First-principles data

one F atom replacing one O atom in amorphous In-Ga oxide (In:Ga atomic ratio 3:1), site average, EF at the conduction-band edge, referenced to ½F2 and ½O2 by HSE06 (relaxed in HSE06) (remark: a learned potential made the glass; not checked against measurements; some sites trap no further electrons) => energy of formation for charge state +1 -1.07 eV
a free-standing (110) film of 5 cation layers cut from polar orthorhombic (Pmn21) HfO2, indexed on a 3.4 × 5.1 × 3.8 Å cell, with 1 HF taken up on each face per 47 Å² cell by r2SCAN+rVV10 (remark: not checked against measurements; sensitive to the arrangement of H; the k-mesh can miss a band edge) => ionisation potential averaged over the two faces 7.55 eV, electron affinity averaged over both surfaces 3.17 eV, calculated energy gap (counting any surface states) 4.38 eV